First-principles data

Compound, Space group, Theory, Remark, Highest phonon wavenumber at q = 0 (without LO–TO splitting) [cm⁻¹]
Pb₂TeSe, R-3m, LDA, without LO-TO splitting, 126
NaBeF₃, P2₁, r2SCAN+rVV10, without LO-TO splitting, 976
Cs₃LiAg₂Te₃, Amm2, r2SCAN+rVV10, without LO-TO splitting, 346
Pr₆O₈Se, P-31m, r2SCAN, without LO-TO splitting, 506